Q: What does GGA-PBEsol give for MnAcTeO<sub>6</sub> (space group P312)?
A: The magnetic moment per atom is 0.22 μB/atom.

Q: What does PBEsol+SOC give for NiCo<sub>2</sub>O<sub>3</sub> (space group P-3m1) (remark: not the ground state)?
A: The magnetic moment per atom is 0.96 μB/atom.

Q: What does LDA give for Mn5Ga (space group Cmmm)?
A: The magnetic moment per atom is 0.54 μB/atom.

Task: estimate the N12 result for VAg<sub>3</sub>Sc<sub>3</sub>Te<sub>8</sub> (space group R-3m).
Answer: magnetic moment per atom 0.10 μB/atom